a collision-limit estimate on r²SCAN-D4//PBE0-D3(BJ) predicts that the gas-phase reaction GeMe(NH2)3 → Ge(NH2)3 + Me (remark: not checked against measurements) has a log10 of an upper bound on the high-pressure rate constant in s⁻¹ (200 °C) of -13.9, a log10 of an upper bound on the high-pressure rate constant in s⁻¹ (300 °C) of -8.3 and a log10 of an upper bound on the high-pressure rate constant in s⁻¹ (400 °C) of -4.4.
a collision-limit estimate on r²SCAN-D4//PBE0-D3(BJ) gives the gas-phase reaction Co(CO)2(NO)(PMe3) → Co(CO)2(NO) + PMe3 (remark: not checked against measurements; the functionals disagree widely; the program warned about an electronic state) a log10 of an upper bound on the high-pressure rate constant in s⁻¹ (200 °C) of -4.2, a log10 of an upper bound on the high-pressure rate constant in s⁻¹ (300 °C) of -0.1 and a log10 of an upper bound on the high-pressure rate constant in s⁻¹ (400 °C) of 2.8.
a collision-limit estimate on ωB97M(2)//PBE0-D3(BJ) gives the gas-phase reaction Al(nacnac)3 → Al(nacnac)2 + nacnac (nacnac: N,N'-dimethyl-2,4-pentanediiminato) (remark: not checked against measurements; the program warned about an electronic state) a log10 of an upper bound on the high-pressure rate constant in s⁻¹ (200 °C) of -16.4, a log10 of an upper bound on the high-pressure rate constant in s⁻¹ (300 °C) of -9.5 and a log10 of an upper bound on the high-pressure rate constant in s⁻¹ (400 °C) of -4.6.
a collision-limit estimate on PBE0-D3(BJ) predicts that the gas-phase reaction ZnCl(NMe2) → Zn(NMe2) + Cl (remark: not checked against measurements) has a log10 of an upper bound on the high-pressure rate constant in s⁻¹ (200 °C) of -31.4, a log10 of an upper bound on the high-pressure rate constant in s⁻¹ (300 °C) of -22.9 and a log10 of an upper bound on the high-pressure rate constant in s⁻¹ (400 °C) of -16.9.
a collision-limit estimate on ωB97M(2)//PBE0-D3(BJ) predicts that the gas-phase reaction Zn(CH2SiMe3)Cl → ZnCl + CH2SiMe3 (remark: not checked against measurements) has a log10 of an upper bound on the high-pressure rate constant in s⁻¹ (200 °C) of -16.5, a log10 of an upper bound on the high-pressure rate constant in s⁻¹ (300 °C) of -10.2 and a log10 of an upper bound on the high-pressure rate constant in s⁻¹ (400 °C) of -5.9.
a collision-limit estimate on CCSD(T)//PBE0-D3(BJ) predicts that the gas-phase reaction SiF(OH)3 → Si(OH)3 + F (remark: not checked against measurements) has a log10 of an upper bound on the high-pressure rate constant in s⁻¹ (200 °C) of -58.6, a log10 of an upper bound on the high-pressure rate constant in s⁻¹ (300 °C) of -45.4 and a log10 of an upper bound on the high-pressure rate constant in s⁻¹ (400 °C) of -36.1.
a collision-limit estimate on ωB97M-V//PBE0-D3(BJ) predicts that the gas-phase reaction La(OSiMe3)3 → La(OSiMe3)2 + OSiMe3 (remark: not checked against measurements) has a log10 of an upper bound on the high-pressure rate constant in s⁻¹ (200 °C) of -38.8, a log10 of an upper bound on the high-pressure rate constant in s⁻¹ (300 °C) of -28.4 and a log10 of an upper bound on the high-pressure rate constant in s⁻¹ (400 °C) of -21.1.
a collision-limit estimate on r²SCAN-D4//PBE0-D3(BJ) predicts that the gas-phase reaction SnCl(NH2)3 → Sn(NH2)3 + Cl (remark: not checked against measurements) has a log10 of an upper bound on the high-pressure rate constant in s⁻¹ (200 °C) of -24.0, a log10 of an upper bound on the high-pressure rate constant in s⁻¹ (300 °C) of -16.9 and a log10 of an upper bound on the high-pressure rate constant in s⁻¹ (400 °C) of -11.9.